According to GGA-PBEsol, Cs2Li4LaAcAs4 (C2/m) has a mean distance from Cs to its 12 nearest neighbours of 3.762 Å.